DFT results

r2SCAN on HSE06 geometries predicts that a pair made of Hf-site Ca and Hf-site W (Ca(Hf)–W(Hf)) in monoclinic hafnium oxide (net charge -2, spin quantum number 1, approx. C1 local symmetry) has a net spin on all the Ca atoms of 0.00 electrons, a net spin on all the Hf atoms of 0.10 electrons, a net spin on all the O atoms of 0.46 electrons and a net spin on all the W atoms of 1.45 electrons.
PBEsol on HSE06 geometries gives a pair made of Y-site Ca and Y-site Hf (Ca(Y)–Hf(Y)) in cubic yttrium oxide (q = -1, S = 1/2, 6-fold and 6-fold coordinated Y sites with mean O–Y distances of 2.28 and 2.28 Å, approximate C1 symmetry) a net spin on all the Ca atoms of 0.00 electrons, a net spin on all the Hf atoms of 0.01 electrons, a net spin on all the O atoms of 0.40 electrons and a net spin on all the Y atoms of 0.59 electrons.
DD-PBE0 on HSE06 geometries predicts that Ga-site Ca (Ca(Ga)) in GaN (gallium nitride) (q = 0, S = 1/2, approximate Cs symmetry) has a net spin on all the Ca atoms of 0.04 electrons, a net spin on all the Ga atoms of -0.02 electrons and a net spin on all the N atoms of 0.98 electrons.
PBEsol on HSE06 geometries gives a pair made of Ga-site Ca and O-site Cl (Ca(Ga)–Cl(O)) in beta-gallium oxide (C2/m) (q = +1, S = 1/2, O site (3 Ga neighbors, d_avg = 1.91 Å) and Ga site (6 O neighbors, d_avg = 2.00 Å), point group ~C1) a net spin on all the Ca atoms of 0.00 electrons, a net spin on all the Cl atoms of 0.00 electrons, a net spin on all the Ga atoms of -0.01 electrons and a net spin on all the O atoms of 1.01 electrons.